First-principles data

Calculations on AcCuSn(10-12) [P6₃/mmc] with DFT (r2SCAN) yield a r2SCAN molecular adsorption energy of CH₄ of -0.20 eV.

Calculations on TmNi₂P₂(001) [Pnma] with DFT (r2SCAN) yield a r2SCAN molecular adsorption energy of CH₄ of -0.29 eV.

Calculations on the (001) surface of PrCo2P2 [I4/mmm] with DFT (r2SCAN) yield a r2SCAN molecular adsorption energy of CH₄ of -0.18 eV.